Computed values

interstitial H in amorphous In-Ga-Sn oxide (In:Ga:Sn = 4:1:1), mean over sites
functional: HSE06 (relaxed in HSE06)
remark: a learned potential made the glass; probably too shallow; leaves out levels buried in the valence band, so may be too shallow
Kohn-Sham eigenvalue of the occupied H state minus E_CBM (q = -1): -1.71 eV